## ZrFeSb (F-43m), (100) surface
DFT-r2SCAN results
surface energy: 1.56 J/m2

## K1 P1 Te2 Y2 (P-3m1)
DFT-HSE06 results
theoretical least direct gap: 1.92 eV
theoretical band gap with spin-orbit coupling: 0.50 eV